Computed values

Within r²SCAN, gallium impurity atoms dissolved in tantalum nitride [P-6m2, no. 187] (chemical potentials bounded by the elemental phases or spontaneous vacancy formation, competing compounds not considered) (remark: not checked against measurements) is found to have an equilibrium activation energy of diffusion as an interstitial, from its most stable site (Ta-rich) of 9.22 eV and an equilibrium activation energy of diffusion as an interstitial, from its most stable site (N-rich) of 11.87 eV. The (C_O–Si_Hf) defect complex in ferroelectric orthorhombic hafnia (charge -2, at a 4-fold site of O, C1 symmetry, local vibrational mode: the 2nd highest of 2) was studied in r²SCAN (remark: its lab check passed, but had no case like this; may lie within the host's longitudinal optical band), where its isotope shift of the harmonic wavenumber (³⁰Si in place of ²⁸Si at the defect's Si) equals -3.8 cm-1 and its isotope shift of the harmonic wavenumber (¹³C in place of ¹²C at the defect's C) equals -2.6 cm-1. Within r2SCAN ΔSCF, Ga on Ge's site next to N on Ge's site in diamond-cubic Ge [Fd-3m] (at the measured lattice, charge 0, atom: Ga with 1 N at 2.18 Å and 3 Ge at 2.48 to 2.49 Å, part of the defect) (remark: such values missed their lab check, which had only other elements; one k-point can split like atoms by about 0.3 eV) is found to have a core-level Ga 2p binding-energy shift (relative to Ga on Ge's site at charge -1) of 0.80 eV, an initial-state part of the Ga 2p shift (relative to Ga on Ge's site at charge -1) of 0.62 eV and a final-state (screening) part of the Ga 2p shift (relative to Ga on Ge's site at charge -1) of 0.18 eV. Within r2SCAN molecular dynamics, one impact of a neutral 25 eV Kr atom on (2×1)-reconstructed silicon (100) surface with one bromine atom bonded to each dimer atom (perpendicular incidence, path 0.93 Å from Br lying 2.1 Å above the top and 0.70 Å from Si lying at the top itself, slab temperature 0 K, depths referenced to the highest host atom, positive downward) (remark: one trajectory, not a mean) is found to have a distance from the projectile to its nearest atom (at 1.3 fs) of 4.01 Å, a distance from the projectile to its nearest atom (at 9.8 fs) of 3.38 Å, a distance from the projectile to its nearest atom (at 18.4 fs) of 2.77 Å, a distance from the projectile to its nearest atom (at 27.3 fs) of 2.20 Å, a distance from the projectile to its nearest atom (at 37.7 fs) of 1.87 Å and a distance from the projectile to its nearest atom (at 53.6 fs) of 2.55 Å. Within HSE06 on r2SCAN+rVV10 geometries, AbbA–BccB–CbbC–BccB-stacked 4L GaSe (stacking listed bottom to top, anions in uppercase) (remark: not checked against measurements) is found to have a share of the conduction band minimum on layer 1 from the bottom of 20 %, a share of the conduction band minimum on layer 2 from the bottom of 32 %, a share of the conduction band minimum on layer 3 from the bottom of 30 % and a share of the conduction band minimum on layer 4 from the bottom of 18 %. gaseous W(CH3C(O)O)F5 was studied in ωB97X-D3(BJ), where its dipole moment equals 2.75 D. Within HSE06, the (F_O–V_O) defect complex in hexagonal lanthana (ground-state configuration in each charge state) (remark: the spin is unsure; not checked against measurements) is found to have a transition level above valence band (-2/-3) of 5.11 eV, a pressure coefficient of the transition level's height above the valence band (-2/-3) of 29 meV/GPa and a pressure coefficient of the transition level's depth below the conduction band (-2/-3) of -24 meV/GPa. Within r²SCAN, ZnO (P63mc) with Ce on 2.78% of the Zn sites (1.2×10²¹ cm⁻³) (periodic array of neutral dopants, at the undoped r2SCAN lattice, site symmetry m, no spin-orbit coupling) (remark: not checked against measurements; another form is close in energy, and other methods may prefer it) is found to have a shift of the valence band edge on doping (aligned at the host's cores) of -0.008 eV, a spectral weight kept by the valence band edge of 89 %, a share of the valence band edge on Ce of 0.1 %, a spin splitting of the valence band edge (minority minus majority) of 0.000 eV, a shift of the conduction band edge on doping (aligned at the host's cores) of 0.038 eV and a spectral weight kept by the conduction band edge of 93 %.